Task: estimate the DFT (LDA) result for CaZnOS [P63mc] (remark: doubtful: it includes the strain energy of another functional's geometry).
Answer: heat of formation -2.06 eV per atom